DFT results

We ran r2SCAN + T-matrix and Boltzmann transport on Ti on B's site in cubic BAs in F-43m (charge -1, 2 unpaired electrons, Ti relaxed off the site, like an interstitial beside a vacancy, no free-carrier scattering, 1e20 defects/cm³) (remark: this method missed its lab check on dopants that give free carriers; leaves out scattering by the defect's spin or reorientation) and found that its mean phonon-defect scattering rate from the force-constant change alone (1.5 THz) is 1.0 ns⁻¹, its mean phonon-defect scattering rate from the force-constant change alone (2 THz) is 4.4 ns⁻¹, its mean phonon-defect scattering rate from the force-constant change alone (3 THz) is 110 ns⁻¹, its mean phonon-defect scattering rate from the force-constant change alone (4 THz) is 120 ns⁻¹, its mean phonon-defect scattering rate from the force-constant change alone (6 THz) is 150 ns⁻¹ and its mean phonon-defect scattering rate from the force-constant change alone (8 THz) is 130 ns⁻¹.
When interstitial Fe in β-Ga2O3 in C2/m (charge +3, 5 unpaired electrons, no free-carrier scattering, 1e20 defects/cm³) is calculated with HSE06 (partly with r2SCAN force constants) + T-matrix and Boltzmann transport (remark: the same calculation in r2SCAN missed its lab check on dopants that give free carriers; the defect's scattering is probably a little low; leaves out scattering by the defect's spin or reorientation; the longest shear waves are probably too slow; rough, as a distortion around the defect is nearly unstable), the mean phonon-defect scattering rate from the force-constant change alone (1 THz) is 4.4 ns⁻¹.
We ran r2SCAN + T-matrix and Boltzmann transport on the point defect Na_{i} in wurtzite GaN (1E20 defects/cc, defect charge +1, free-carrier scattering off) (remark: this method missed its lab check on dopants that give free carriers; the defect's scattering is probably a little low) and found that its mean phonon-defect scattering rate from the force-constant change alone (1 THz) is 0.031 ns⁻¹, its mean phonon-defect scattering rate from the force-constant change alone (1.5 THz) is 0.16 ns⁻¹, its mean phonon-defect scattering rate from the force-constant change alone (2 THz) is 0.53 ns⁻¹, its mean phonon-defect scattering rate from the force-constant change alone (3 THz) is 3.4 ns⁻¹, its mean phonon-defect scattering rate from the force-constant change alone (4 THz) is 43 ns⁻¹ and its mean phonon-defect scattering rate from the force-constant change alone (6 THz) is 84 ns⁻¹.
When the point defect B_{Se} in zinc-blende SeZn in F-43m, #216 (defect charge -1, spin moment 2 μB, concentration 1·10²⁰ cm⁻³, neglecting scattering by free electrons and holes) is calculated with PBEsol (partly with r2SCAN force constants) + T-matrix and Boltzmann transport (remark: the same calculation in r2SCAN missed its lab check on dopants that give free carriers; the defect's scattering is probably a little low; leaves out scattering by the defect's spin or reorientation; from a small supercell, whose images affect the defect strongly), the mean phonon-defect scattering rate from the force-constant change alone (0.5 THz) is 0.061 ns⁻¹, the mean phonon-defect scattering rate from the force-constant change alone (1 THz) is 1.6 ns⁻¹, the mean phonon-defect scattering rate from the force-constant change alone (1.5 THz) is 20 ns⁻¹, the mean phonon-defect scattering rate from the force-constant change alone (2 THz) is 42 ns⁻¹ and the mean phonon-defect scattering rate from the force-constant change alone (3 THz) is 29 ns⁻¹.
We ran r2SCAN + T-matrix and Boltzmann transport on the point defect Si_{i} in zinc-blende AlSb (1E20 defects/cc, defect charge +2, free-carrier scattering off) (remark: this method missed its lab check on dopants that give free carriers; the defect's scattering is probably a little low) and found that its mean phonon-defect scattering rate from the force-constant change alone (0.5 THz) is 0.037 ns⁻¹, its mean phonon-defect scattering rate from the force-constant change alone (1 THz) is 0.98 ns⁻¹, its mean phonon-defect scattering rate from the force-constant change alone (1.5 THz) is 51 ns⁻¹, its mean phonon-defect scattering rate from the force-constant change alone (2 THz) is 55 ns⁻¹ and its mean phonon-defect scattering rate from the force-constant change alone (3 THz) is 53 ns⁻¹.
When the point defect Si_{In} in GaInO4Zn in R3m, #160 (ordered model, q = +1, n_def = 1×10²⁰ cm⁻³, without phonon-carrier scattering) is calculated with PBEsol (partly with r2SCAN force constants) + T-matrix and Boltzmann transport (remark: the same calculation in r2SCAN missed its lab check on dopants that give free carriers; the defect's scattering is probably a little low; the real, disordered material conducts heat much less well), the mean phonon-defect scattering rate from the force-constant change alone (0.5 THz) is 0.0066 ns⁻¹.
We ran PBEsol (partly with r2SCAN force constants) + T-matrix and Boltzmann transport on the point defect B_{i} in zinc-blende GaP in F-43m, #216 (1E20 defects/cc, defect charge +1, free-carrier scattering off) (remark: the same calculation in r2SCAN missed its lab check on dopants that give free carriers; the defect's scattering is probably a little low; from a small supercell, whose images affect the defect strongly) and found that its mean phonon-defect scattering rate from the force-constant change alone (0.5 THz) is 0.15 ns⁻¹, its mean phonon-defect scattering rate from the force-constant change alone (1 THz) is 5.8 ns⁻¹, its mean phonon-defect scattering rate from the force-constant change alone (1.5 THz) is 130 ns⁻¹, its mean phonon-defect scattering rate from the force-constant change alone (2 THz) is 74 ns⁻¹ and its mean phonon-defect scattering rate from the force-constant change alone (3 THz) is 65 ns⁻¹.
When H on Te's site in ZnTe in F-43m (charge +1, H relaxed off the site, like an interstitial beside a vacancy, no free-carrier scattering, 1e20 defects/cm³) is calculated with HSE06 (partly with r2SCAN force constants) + T-matrix and Boltzmann transport (remark: the same calculation in r2SCAN missed its lab check on dopants that give free carriers; the defect's scattering is probably a little low), the mean phonon-defect scattering rate from the force-constant change alone (0.5 THz) is 0.74 ns⁻¹, the mean phonon-defect scattering rate from the force-constant change alone (1 THz) is 57 ns⁻¹, the mean phonon-defect scattering rate from the force-constant change alone (1.5 THz) is 79 ns⁻¹ and the mean phonon-defect scattering rate from the force-constant change alone (2 THz) is 81 ns⁻¹.
When the point defect Mn_{In} in bixbyite In2O3 (In site of C2 symmetry, q = +2, 2 unpaired e⁻, no free-carrier scattering, nd = 1×10²⁰ cm⁻³) is calculated with PBEsol (partly with r2SCAN force constants) + T-matrix and Boltzmann transport (remark: the same calculation in r2SCAN missed its lab check on dopants that give free carriers; the defect's scattering is probably a little low; leaves out scattering by the defect's spin or reorientation), the mean phonon-defect scattering rate from the force-constant change alone (0.5 THz) is 0.037 ns⁻¹, the mean phonon-defect scattering rate from the force-constant change alone (1 THz) is 0.58 ns⁻¹, the mean phonon-defect scattering rate from the force-constant change alone (1.5 THz) is 3.1 ns⁻¹, the mean phonon-defect scattering rate from the force-constant change alone (2 THz) is 14 ns⁻¹, the mean phonon-defect scattering rate from the force-constant change alone (3 THz) is 94 ns⁻¹ and the mean phonon-defect scattering rate from the force-constant change alone (4 THz) is 87 ns⁻¹.
When V on C's site in 3C-SiC in F-43m (charge +1, 2 unpaired electrons, V relaxed off the site, like an interstitial beside a vacancy, no free-carrier scattering, 1e20 defects/cm³) is calculated with r2SCAN + T-matrix and Boltzmann transport (remark: this method missed its lab check on dopants that give free carriers; the defect's scattering is probably a little low; leaves out scattering by the defect's spin or reorientation), the mean phonon-defect scattering rate from the force-constant change alone (2 THz) is 0.90 ns⁻¹, the mean phonon-defect scattering rate from the force-constant change alone (3 THz) is 9.0 ns⁻¹, the mean phonon-defect scattering rate from the force-constant change alone (4 THz) is 190 ns⁻¹, the mean phonon-defect scattering rate from the force-constant change alone (6 THz) is 170 ns⁻¹, the mean phonon-defect scattering rate from the force-constant change alone (8 THz) is 200 ns⁻¹ and the mean phonon-defect scattering rate from the force-constant change alone (12 THz) is 160 ns⁻¹.